DFT results

1. RhTe6Cl3 (R-3c), neutral tellurium-site vacancy (V_Te), 40-atom cell, from the pure elements: r²SCAN+D3(BJ) defect formation energy 1.3 eV
2. Fe3As (P63/mmc), (10-10) surface, 8.7 Å film: HSE03 (remark: doubtful) work function 4.6 eV
3. intermetallic VRu, slab cut parallel to the (110) plane, about 13 Å thick, with Pt for the outermost Ru: HSE06 calculated band gap 0.0 eV
4. (1 0 0) CdHg4Se4Te surface (I-4m2), 4.4 Å film: PBEsol calculated smallest direct gap 1.042 eV
5. Sc4CSeS2 (I4/mmm): BEEF-vdW volume 18 Å³/atom
6. BaVAsO6 (P312), neutral oxygen-site vacancy (v_O), 27-atom cell: PBEsol+U (remark: doubtful) calculated widest gap near the Fermi level 1.183 eV
7. intermetallic Fe3GaAl2 (P4/mmm): PBEsol net moment 0.3 μB/atom
8. (1 1 0) intermetallic MgSc2Ir surface (Fm-3m), 9.4 Å film: HSE06 density of states within about 0.2 eV of the Fermi level 0.639 states/eV per atom
9. rubidium thallium terbium sulfide (RbTl2Tb3S6) (C2/m): PBEsol energy of formation -1.6 eV/atom
10. SnGe2SiTe5S3 (P1): PBEsol mean electron mass 0.67 m_e
11. Zr2FeSi2 (P4/mbm), (100) surface, 9.2 Å film: r²SCAN+rVV10 calculated band gap 0.0 eV
12. cesium titanium fluoride (Cs2TiF6) (Fm-3m), substitutional antimony on the titanium site (Sb_Ti), 1 in 4: r²SCAN+D3(BJ) net spin moment of the cell 1 μB, largest spin moment on one atom 0.225 μB